Simulation summary

According to DFT-HSE06, tetragonal N3TaW2 in P4/mmm, tetragonal has a ΔEf of -0.5 eV atom⁻¹.
At the DFT-r2SCAN level, ZrTaSnSe6 in P3m1 (remark: doubtful: it includes the strain energy of another functional's geometry) shows a ΔEf of -0.9 eV atom⁻¹.
At the MACE-MPA-0 (machine-learned potential) level, tetragonal GeMoN4Na2 in I-4, tetragonal shows a ΔEf of -0.4 eV atom⁻¹.
According to DFT-PBEsol, tetragonal Au2MgMnN2Pt4 in I4/mmm, tetragonal (remark: not the ground state) has a ΔEf of 0.0 eV atom⁻¹.